Simulation summary

orthorhombic Hf6NiRu5 [No. 71] was studied in r²SCAN, where its formation energy from the elements equals -0.76 eV atom⁻¹.
orthorhombic Ta2WGe6 [No. 21] was studied in r²SCAN, where its formation energy from the elements equals -0.06 eV atom⁻¹.
Within r²SCAN, tetragonal Sr2NF (strontium nitride fluoride) [No. 141] is found to have a formation energy from the elements of -2.06 eV atom⁻¹.
PbY2NpO8 [Cmmm] was studied in r²SCAN, where its formation energy from the elements equals -2.86 eV atom⁻¹.
Within r2SCAN+rVV10, monoclinic C2H3ON5 [No. 11] is found to have a formation energy from the elements of -0.16 eV atom⁻¹.
monoclinic InTi3Te6 [No. 11] was studied in r2SCAN+rVV10, where its formation energy from the elements equals -0.69 eV atom⁻¹.
orthorhombic CsSnMoF6 [No. 74] was studied in r2SCAN+U, where its formation energy from the elements equals -2.70 eV atom⁻¹.
Within r²SCAN, tetragonal Ca2Rh3PdGe4 [No. 115] is found to have a formation energy from the elements of -0.75 eV atom⁻¹.
tetragonal CeCo9Ga4 [No. 140] was studied in r²SCAN, where its formation energy from the elements equals -0.17 eV atom⁻¹.
orthorhombic LiLa2ScS5 [No. 36] was studied in r²SCAN, where its formation energy from the elements equals -2.25 eV atom⁻¹.
orthorhombic LiCdNbO4 [No. 63] was studied in r²SCAN, where its formation energy from the elements equals -2.30 eV atom⁻¹.
Within r²SCAN, Tl2Rh2SnO6 [C2/m] is found to have a formation energy from the elements of -1.10 eV atom⁻¹.
Within r²SCAN, tetragonal YNiCuSi2 [No. 119] is found to have a formation energy from the elements of -0.75 eV atom⁻¹.
Zr2Mn3Ge [C2/m] was studied in r²SCAN, where its formation energy from the elements equals -0.34 eV atom⁻¹.
Cu(VO)2(PO4)2 [P21/c] was studied in r2SCAN+U, where its formation energy from the elements equals -2.28 eV atom⁻¹.
rhombohedral HfSn(BO3)2 [No. 148] was studied in r²SCAN, where its formation energy from the elements equals -2.65 eV atom⁻¹.
orthorhombic Fe2TaSi [No. 63] was studied in r²SCAN, where its formation energy from the elements equals -0.32 eV atom⁻¹.
Within r²SCAN, FrK2Sc(PO4)2 [P-3m1] is found to have a formation energy from the elements of -2.77 eV atom⁻¹.
cubic Y6Pt13Al4 [No. 229] was studied in r²SCAN, where its formation energy from the elements equals -1.28 eV atom⁻¹.
trigonal Ra3CdTa2O9 [No. 164] was studied in r²SCAN, where its formation energy from the elements equals -2.99 eV atom⁻¹.
Within r2SCAN+rVV10, C8H16N2S4 [P21/c] is found to have a formation energy from the elements of -0.09 eV atom⁻¹.
Within r²SCAN, hexagonal ThCoGa [No. 189] is found to have a formation energy from the elements of -0.44 eV atom⁻¹.
orthorhombic Na4Au2AsP [No. 38] was studied in r²SCAN, where its formation energy from the elements equals -0.58 eV atom⁻¹.
MnN [P63/mmc] was studied in r²SCAN, where its formation energy from the elements equals -0.46 eV atom⁻¹.
rhombohedral SrZn(SO4)2 [No. 148] was studied in r²SCAN, where its formation energy from the elements equals -1.97 eV atom⁻¹.
orthorhombic KHg2AlS4 [No. 23] was studied in r2SCAN+rVV10, where its formation energy from the elements equals -0.85 eV atom⁻¹.
Within r²SCAN, pyrite-type palladium disulfide [No. 205] is found to have a formation energy from the elements of -0.27 eV atom⁻¹. Measurements on PdS2 (Pbca) find a formation enthalpy of -19 kcal/mol.
Within r²SCAN, orthorhombic Ni14IrPt [No. 38] is found to have a formation energy from the elements of 0.02 eV atom⁻¹.
triclinic Cu2PuCl8 [No. 2] was studied in r2SCAN+U+rVV10, where its formation energy from the elements equals -1.28 eV atom⁻¹.
Within r²SCAN, tetragonal BaPd2InSn [No. 129] is found to have a formation energy from the elements of -0.70 eV atom⁻¹.
tetragonal K2IrBr2Cl4 [No. 139] was studied in r2SCAN+rVV10, where its formation energy from the elements equals -1.34 eV atom⁻¹.
Within r²SCAN, orthorhombic U2Ta3Ge4 [No. 62] is found to have a formation energy from the elements of -0.48 eV atom⁻¹.